DFT results

[PBEsol] tetragonal GeSiC2 [P-4m2, #115], under uniaxial strain of -0.5% in the [001] direction: effective mass of electrons = 0.30 m_0
[LDA] ferroelectric NaNO2, under biaxial strain of +1% in the (010) plane, other dimensions fixed: effective mass of electrons = 2.52 m_0
[PBEsol] rhombohedral ZnSiN2 [R-3m, #166], (0001)-plane biaxial strain: -1.6%: effective mass of electrons = 0.44 m_0
[LDA] spinel CdAl2S4: effective mass of electrons = 0.35 m_0
[SCAN] rocksalt PbSe [Fm-3m, #225], under uniaxial strain of +3% in the [001] direction: effective mass of electrons = 0.15 m_0 [experiment: unstrained PbSe (Fm-3m): electron mass 0.07 m_e (300 K)]
[PBE] w-BN [P63mc], at 10 GPa: effective mass of electrons = 0.41 m_0
[PBEsol] tetragonal MgGa2GeN4 [I-4, #82]: effective mass of electrons = 0.19 m_0
[GLLB-SC] trigonal PbSb2O6 [P-31m, #162], (0001)-plane biaxial strain: +2%: effective mass of electrons = 0.47 m_0